Task: estimate the r2SCAN+U result for K3Mg2VF9 (space group #164).
Answer: magnetisation μ_0M 0.18 T

Q: What does r2SCAN+U give for FeSnIrO6 (space group #163)?
A: The magnetisation μ_0M is 0.35 T and the spin polarisation P(E_F) is 100 %.

Q: What does DFT (r2SCAN) give for ZrNb2Fe9 (space group R-3m)?
A: The magnetisation μ_0M is 1.32 T and the spin polarisation P(E_F) is 18 %.

Task: estimate the DFT (r2SCAN) result for MnNi5 (space group #123).
Answer: magnetisation μ_0M 0.022 T and spin polarisation P(E_F) 2 %